First-principles data

formula & system & method & remark & result \\
\hline
free pair of neutral chlorine and platinum atoms & vs. Ecm, classical scattering on the repulsive part of V(r), lowest state found & scalar-relativistic CCSD(T) & not checked against measurements & diffusion cross-section Q⁽¹⁾ at E = 100 eV 4.06 Å²; diffusion cross-section Q⁽¹⁾ at E = 300 eV 2.61 Å²; diffusion cross-section Q⁽¹⁾ at E = 1000 eV 1.43 Å² \\
free pair of neutral silicon and manganese atoms & vs. Ecm, classical scattering on the repulsive part of V(r), lowest state found & scalar-relativistic CCSD(T) & not checked against measurements; less sure, as one determinant describes the pair poorly & diffusion cross-section Q⁽¹⁾ at E = 100 eV 2.98 Å²; diffusion cross-section Q⁽¹⁾ at E = 300 eV 1.78 Å²; diffusion cross-section Q⁽¹⁾ at E = 1000 eV 0.834 Å²; diffusion cross-section Q⁽¹⁾ at E = 3000 eV 0.377 Å² \\
free pair of neutral vanadium and bismuth atoms & vs. Ecm, classical scattering on the repulsive part of V(r), lowest state found & scalar-relativistic r²SCAN & not checked against measurements & diffusion cross-section Q⁽¹⁾ at E = 100 eV 5.02 Å²; diffusion cross-section Q⁽¹⁾ at E = 300 eV 3.09 Å²; diffusion cross-section Q⁽¹⁾ at E = 1000 eV 1.66 Å²; diffusion cross-section Q⁽¹⁾ at E = 3000 eV 0.890 Å² \\
an isolated pair of neutral P and Ru atoms & lowest electronic state found, classical scattering by the repulsive part of the potential, by centre-of-mass energy & scalar-relativistic ωB97M-V & not checked against measurements & diffusion cross-section Q⁽¹⁾ at E = 100 eV 3.62 Å²; diffusion cross-section Q⁽¹⁾ at E = 300 eV 2.29 Å²; diffusion cross-section Q⁽¹⁾ at E = 1000 eV 1.16 Å²; diffusion cross-section Q⁽¹⁾ at E = 3000 eV 0.561 Å² \\
free pair of neutral strontium and cadmium atoms & vs. Ecm, classical scattering on the repulsive part of V(r), lowest state found & scalar-relativistic CCSD(T) & not checked against measurements; less sure, as one determinant describes the pair poorly & diffusion cross-section Q⁽¹⁾ at E = 100 eV 5.08 Å²; diffusion cross-section Q⁽¹⁾ at E = 300 eV 3.16 Å²; diffusion cross-section Q⁽¹⁾ at E = 1000 eV 1.79 Å²; diffusion cross-section Q⁽¹⁾ at E = 3000 eV 0.941 Å² \\
an isolated pair of neutral Kr and Tl atoms & lowest electronic state found, classical scattering by the repulsive part of the potential, by centre-of-mass energy & scalar-relativistic LDA & not checked against measurements & diffusion cross-section Q⁽¹⁾ at E = 100 eV 5.42 Å²; diffusion cross-section Q⁽¹⁾ at E = 300 eV 3.44 Å²; diffusion cross-section Q⁽¹⁾ at E = 1000 eV 1.96 Å²; diffusion cross-section Q⁽¹⁾ at E = 3000 eV 1.07 Å² \\
free pair of neutral rubidium and molybdenum atoms & vs. Ecm, classical scattering on the repulsive part of V(r), lowest state found & scalar-relativistic r²SCAN & not checked against measurements & diffusion cross-section Q⁽¹⁾ at E = 100 eV 4.90 Å²; diffusion cross-section Q⁽¹⁾ at E = 300 eV 3.07 Å²; diffusion cross-section Q⁽¹⁾ at E = 1000 eV 1.65 Å²; diffusion cross-section Q⁽¹⁾ at E = 3000 eV 0.854 Å² \\
free pair of neutral palladium and xenon atoms & vs. Ecm, classical scattering on the repulsive part of V(r), lowest state found & scalar-relativistic CCSD(T) & not checked against measurements & diffusion cross-section Q⁽¹⁾ at E = 100 eV 5.38 Å² \\
free pair of neutral yttrium and indium atoms & vs. Ecm, classical scattering on the repulsive part of V(r), lowest state found & scalar-relativistic CCSD(T) & not checked against measurements; less sure, as one determinant describes the pair poorly & diffusion cross-section Q⁽¹⁾ at E = 100 eV 5.29 Å²; diffusion cross-section Q⁽¹⁾ at E = 300 eV 3.26 Å²; diffusion cross-section Q⁽¹⁾ at E = 1000 eV 1.83 Å²; diffusion cross-section Q⁽¹⁾ at E = 3000 eV 0.969 Å² \\
free pair of neutral zinc and germanium atoms & vs. Ecm, classical scattering on the repulsive part of V(r), lowest state found & scalar-relativistic LDA & not checked against measurements & diffusion cross-section Q⁽¹⁾ at E = 100 eV 3.62 Å²; diffusion cross-section Q⁽¹⁾ at E = 300 eV 2.32 Å²; diffusion cross-section Q⁽¹⁾ at E = 1000 eV 1.27 Å²; diffusion cross-section Q⁽¹⁾ at E = 3000 eV 0.644 Å² \\
free pair of neutral rubidium and antimony atoms & vs. Ecm, classical scattering on the repulsive part of V(r), lowest state found & scalar-relativistic ωB97M-V & not checked against measurements & diffusion cross-section Q⁽¹⁾ at E = 100 eV 5.48 Å²; diffusion cross-section Q⁽¹⁾ at E = 300 eV 3.35 Å²; diffusion cross-section Q⁽¹⁾ at E = 1000 eV 1.84 Å²; diffusion cross-section Q⁽¹⁾ at E = 3000 eV 0.961 Å² \\
free pair of neutral helium and lutetium atoms & vs. Ecm, classical scattering on the repulsive part of V(r), lowest state found & scalar-relativistic ωB97M-V & not checked against measurements & diffusion cross-section Q⁽¹⁾ at E = 100 eV 1.72 Å²; diffusion cross-section Q⁽¹⁾ at E = 300 eV 0.881 Å²; diffusion cross-section Q⁽¹⁾ at E = 1000 eV 0.377 Å²; diffusion cross-section Q⁽¹⁾ at E = 3000 eV 0.153 Å² \\